We ran DFT (r2SCAN) on Y2Zn3 in Cmcm, #63 and found that its mean Bader basin volume (Y) is 17.9 Å³ and its mean Bader basin volume (Zn) is 23.8 Å³.
When Ni4P4Y3 in Immm, #71 is calculated with DFT (r2SCAN), the mean Bader basin volume (Y) is 14.1 Å³, the mean Bader basin volume (Ni) is 13.5 Å³ and the mean Bader basin volume (P) is 18.4 Å³.
When CoCu2O4 in Fd-3m, #227 is calculated with r2SCAN+U, the mean Bader basin volume (Cu) is 7.6 Å³, the mean Bader basin volume (Co) is 10.6 Å³ and the mean Bader basin volume (O) is 11.2 Å³.
We ran r2SCAN+rVV10 on C2H11N9O8 in Cc, #9 and found that its mean Bader basin volume (C) is 4.1 Å³, its mean Bader basin volume (H) is 2.4 Å³, its mean Bader basin volume (O) is 14.8 Å³ and its mean Bader basin volume (N) is 11.8 Å³.
We ran DFT (r2SCAN) on Ba3Ga4Ge2 in C2/m, #12 and found that its mean Bader basin volume (Ba) is 29.3 Å³, its mean Bader basin volume (Ga) is 26.0 Å³ and its mean Bader basin volume (Ge) is 30.7 Å³.
We ran DFT (r2SCAN) on AuMg5 in P-62m, #189 and found that its mean Bader basin volume (Mg) is 8.8 Å³ and its mean Bader basin volume (Au) is 53.1 Å³.
When C26H18Br2Cl2CuN4O6S2 in P-1, #2 is calculated with r2SCAN+rVV10, the mean Bader basin volume (Br) is 35.1 Å³ and the mean Bader basin volume (Cl) is 30.2 Å³.
We ran DFT (r2SCAN) on NTiZnZr in Cmcm, #63 and found that its mean Bader basin volume (Zr) is 14.6 Å³, its mean Bader basin volume (Ti) is 10.5 Å³, its mean Bader basin volume (Zn) is 18.9 Å³ and its mean Bader basin volume (N) is 11.8 Å³.
When Ca2Ga3MgPt4 in P-4m2, #115 is calculated with DFT (r2SCAN), the mean Bader basin volume (Ca) is 13.6 Å³, the mean Bader basin volume (Mg) is 5.8 Å³, the mean Bader basin volume (Pt) is 27.1 Å³ and the mean Bader basin volume (Ga) is 15.6 Å³.
When AgMnPt2 in P4/mmm, #123 is calculated with DFT (r2SCAN), the mean Bader basin volume (Mn) is 9.8 Å³, the mean Bader basin volume (Pt) is 18.5 Å³ and the mean Bader basin volume (Ag) is 15.0 Å³.
When O24P6SnTa3 in R3, #146 is calculated with DFT (r2SCAN), the mean Bader basin volume (Sn) is 9.3 Å³, the mean Bader basin volume (Ta) is 9.4 Å³, the mean Bader basin volume (P) is 2.7 Å³ and the mean Bader basin volume (O) is 16.4 Å³.
We ran DFT (r2SCAN) on ordered Mn3Fe3Ge0.5Si1.5 in R-3m, #166 and found that its mean Bader basin volume (Mn) is 10.3 Å³, its mean Bader basin volume (Fe) is 11.3 Å³, its mean Bader basin volume (Ge) is 13.7 Å³ and its mean Bader basin volume (Si) is 12.6 Å³.
When MoNi6Al in P4/mmm is calculated with DFT (r2SCAN), the mean Bader basin volume (Mo) is 12.6 Å³, the mean Bader basin volume (Ni) is 12.0 Å³ and the mean Bader basin volume (Al) is 5.4 Å³.
When I6NaSn2Tl in R3, #146 is calculated with r2SCAN+rVV10, the mean Bader basin volume (Na) is 10.5 Å³, the mean Bader basin volume (Tl) is 33.7 Å³, the mean Bader basin volume (Sn) is 25.2 Å³ and the mean Bader basin volume (I) is 52.2 Å³.
When Ga2Ni4Y3 in C2/m, #12 is calculated with DFT (r2SCAN), the mean Bader basin volume (Y) is 16.2 Å³, the mean Bader basin volume (Ni) is 18.2 Å³ and the mean Bader basin volume (Ga) is 18.8 Å³.
We ran DFT (r2SCAN) on AsCu5 in P-62m, #189 and found that its mean Bader basin volume (Cu) is 11.5 Å³ and its mean Bader basin volume (As) is 16.1 Å³.
We ran DFT (r2SCAN) on LiScP2O7 in P21 and found that its mean Bader basin volume (Li) is 3.5 Å³, its mean Bader basin volume (Sc) is 8.4 Å³, its mean Bader basin volume (P) is 2.8 Å³ and its mean Bader basin volume (O) is 16.8 Å³.
We ran DFT (r2SCAN) on Cd4Mg3Zr in P4/mmm, #123 and found that its mean Bader basin volume (Mg) is 7.2 Å³, its mean Bader basin volume (Zr) is 18.7 Å³ and its mean Bader basin volume (Cd) is 31.7 Å³.
When LiNiO8Rb5Si2 in C2/c, #15 is calculated with r2SCAN+U, the mean Bader basin volume (Rb) is 26.2 Å³, the mean Bader basin volume (Li) is 3.0 Å³, the mean Bader basin volume (Ni) is 15.3 Å³, the mean Bader basin volume (Si) is 2.9 Å³ and the mean Bader basin volume (O) is 17.9 Å³.
We ran DFT (r2SCAN) on Ca2GePd in Amm2, #38 and found that its mean Bader basin volume (Ca) is 15.8 Å³, its mean Bader basin volume (Pd) is 34.5 Å³ and its mean Bader basin volume (Ge) is 34.5 Å³.
When Cl6CsLi2Tl in Cm, #8 is calculated with r2SCAN+rVV10, the mean Bader basin volume (Cs) is 37.4 Å³, the mean Bader basin volume (Li) is 3.7 Å³, the mean Bader basin volume (Tl) is 18.0 Å³ and the mean Bader basin volume (Cl) is 32.8 Å³.
When La2Cu2SnSi in P-6m2 is calculated with DFT (r2SCAN), the mean Bader basin volume (La) is 23.1 Å³, the mean Bader basin volume (Cu) is 18.8 Å³, the mean Bader basin volume (Sn) is 30.3 Å³ and the mean Bader basin volume (Si) is 26.6 Å³.
We ran DFT (r2SCAN) on Cr3IrN in Pm-3m, #221 and found that its mean Bader basin volume (Cr) is 9.3 Å³, its mean Bader basin volume (Ir) is 21.6 Å³ and its mean Bader basin volume (N) is 8.7 Å³.
We ran r2SCAN+rVV10 on Ag2BaRbTe4 in I4mm, #107 and found that its mean Bader basin volume (Rb) is 27.8 Å³, its mean Bader basin volume (Ag) is 21.5 Å³, its mean Bader basin volume (Ba) is 27.0 Å³ and its mean Bader basin volume (Te) is 39.0 Å³.